Computed values

[B3LYP-D4/C-PCM with no outer waters] [WO2(C9H6NO)(OH)2]- in aqueous media, distorted octahedral, singlet, ligand bound by 1 phenolic O and 1 ring N; ligand, in any protonation state: 8-hydroxyquinolinate: W–O(phenolic) bond length = 2.111 angstrom, bond distance from W to the endocyclic N atom of the ligand = 2.396 angstrom, shortest oxo–W bond length = 1.752 angstrom, longest W–O(oxo) distance = 1.757 angstrom, tungsten–hydroxide bond length = 1.977 angstrom